First-principles data

* trigonal TiP2O6F2 (P-3m1): r2SCAN+rVV10 layer strain when freed -0.2 %, layer spacing in the crystal 5.78 Å, shortest contact between layers 3.04 Å
* monoclinic bismuth pyrotitanate (Bi2Ti2O7) (C2/m), Ti vacancy (V_{Ti}): hybrid DFT (HSE06) (remark: further charges may be stable) transition level above valence band (-1/-4) 1.72 eV, transition level below conduction band (-1/-4) 2.13 eV
* cubic titanium copper oxide (Ti3Cu3O) (Fd-3m), neutral Cu vacancy (V_{Cu}), 16c site (0, 0, 0), under Cu-rich conditions: DFT (r2SCAN) unrelaxed formation energy 1.76 eV, change of net moment 0.1 μB
* rhombohedral nickel scandium bromide (NiSc7Br12) (R-3), (31-42)-oriented surface, terminated by Sc over NiSc5Br12: r2SCAN+rVV10 surface energy 0.54 J/m2